DFT results

## Sc2InAl2N5 (I4/mmm, #139)
r2SCAN meta-GGA results
remark: doubtful
hole effective mass (harmonic mean over directions): 0.383 m_0

## In3AlO6 (R3, #146), +4.5% shear, axes [11-20] and [0001]
DFT (PBE) results
remark: doubtful
hole effective mass (harmonic mean over directions): 2.396 m_0

## Sc2PbSe4 (Pnma), on the lattice of Sc2PbS4
DFT (PBE) results
hole effective mass (harmonic mean over directions): 0.713 m_0

## In3Ga5TeSe7 (Cm, #8)
PBE+D3(BJ) results
hole effective mass (harmonic mean over directions): 0.159 m_0

## tungsten(IV) telluride, atomically thin sheet, -3% uniaxial strain along the shortest lattice vector
WC results
remark: doubtful
hole effective mass (harmonic mean over directions): 0.428 m_0

## SnSiO4 (C2, #5)
DFT (PBE) results
remark: doubtful
hole effective mass (harmonic mean over directions): 6.589 m_0

## Zr4S5Se3 (Pm, #6)
PBE+D3(BJ) results
hole effective mass (harmonic mean over directions): 0.382 m_0

## Mg4ZrSnO8 (P2/m, #10), biaxially strained by +1.5% in the (001) plane
rev-vdW-DF2 results
hole effective mass (harmonic mean over directions): 1.405 m_0

## Ga4Al4P7As (P3m1), +1% uniaxial strain along [0001], other dimensions held
PBE+D3(BJ) results
hole effective mass (harmonic mean over directions): 0.285 m_0

## ZnSnS2 (R3m, #160)
r2SCAN meta-GGA results
hole effective mass (harmonic mean over directions): 0.663 m_0

## KH2PO3S (Cm, #8), biaxially strained by -0.5% in the (010) plane
GLLB-SC results
remark: doubtful
hole effective mass (harmonic mean over directions): 7.818 m_0

## hafnium oxysulfide (P213, #198)
DFT (PBEsol) results
hole effective mass (harmonic mean over directions): 0.580 m_0

## Zn2SnSiO6 (R3), +2.4% biaxial strain in the (0001) plane
r2SCAN meta-GGA results
hole effective mass (harmonic mean over directions): 2.905 m_0
strain energy: 16.27 meV per atom
half-trace of the in-plane stress tensor (compression negative): 10.40 GPa

## GaB4N5 (R3m, #160), biaxially strained by +2% in the (10-10) plane
GFN1-xTB (tight binding) results
remark: doubtful: the gap is so narrow that the bands may be inverted
hole effective mass (harmonic mean over directions): 2.893 m_0

## CaMgNCl (I-4m2, #119)
WC results
hole effective mass (harmonic mean over directions): 1.124 m_0

## H2ZrMoO6 (R-3, #148)
DFT (PBE) results
hole effective mass (harmonic mean over directions): 0.718 m_0

## HfZrTi2O8 (C222), -1.6% uniaxial strain along [001]
DFT (PBE) results
remark: doubtful
hole effective mass (harmonic mean over directions): 2.755 m_0

## Na3LiCl3I (R3m)
DFT (PBEsol) results
hole effective mass (harmonic mean over directions): 0.639 m_0

## Pb2ZrSnS6 (Cm, #8)
r2SCAN meta-GGA results
remark: doubtful
hole effective mass (harmonic mean over directions): 0.826 m_0

## TiSi2O6 (C222, #21), at 2 gigapascals
DFT-LDA results
hole effective mass (harmonic mean over directions): 1.998 m_0

## La2PbTiO6 (R-3)
PBE+U results
hole effective mass (harmonic mean over directions): 0.952 m_0
Voigt–Reuss–Hill shear modulus: 41.87 GPa
Hill-averaged Young's modulus: 109.1 GPa
second-order elastic constant C11: 195.6 GPa
second-order elastic constant C12: 93.31 GPa

## SnGeSi4N8 (Pm, #6), biaxially strained by -1% in the (001) plane
DFT (PBE) results
remark: doubtful
hole effective mass (harmonic mean over directions): 1.944 m_0

## Al4AsSb3 (Amm2, #38)
DFT (PBE) results
hole effective mass (harmonic mean over directions): 0.195 m_0

## HfZr2O6 (C2, #5)
DFT (PBEsol) results
remark: doubtful
hole effective mass (harmonic mean over directions): 2.113 m_0

## Cs2PbZnBr6 (I4/m, #87)
DFT (PBE) results
remark: doubtful
hole effective mass (harmonic mean over directions): 0.735 m_0

## WMo2S4Se2 (Cm, #8), +0.75% [010] uniaxial strain
PBE+D3(BJ) results
hole effective mass (harmonic mean over directions): 0.716 m_0
strain energy: 0.589 meV per atom
axial stress under uniaxial loading (tensile positive): 1.494 GPa

## HfSiC2 (Cm)
DFT (PBEsol) results
hole effective mass (harmonic mean over directions): 1.144 m_0

## Cs2PbSnBr6 (Fm-3m), +0.8% uniaxial strain along [001]
DFT (PBEsol) results
hole effective mass (harmonic mean over directions): 0.078 m_0
strain energy: 0.381 meV per atom
axial stress under uniaxial loading (tensile positive): 0.405 GPa

## Mg5Se2Te3 (I-4m2, #119)
DFT (PBEsol) results
remark: doubtful
hole effective mass (harmonic mean over directions): 0.459 m_0

## BST 50/50 (I4mm, #107), +1.8% shear, axes [100] and [001]
DFT (PBEsol) results
remark: doubtful: the cells may differ in a second way, such as a distortion that only some of them made, so their differences needn't come from the stated change
hole effective mass (harmonic mean over directions): 1.182 m_0
strain energy: 1.029 meV per atom
shear stress: 1.815 GPa

## yttrium monoaluminate (R-3, #148)
RPBE results
hole effective mass (harmonic mean over directions): 1.832 m_0

## Cu2InGaO4 (C2/m, #12)
DFT-LDA results
remark: doubtful
hole effective mass (harmonic mean over directions): 1.703 m_0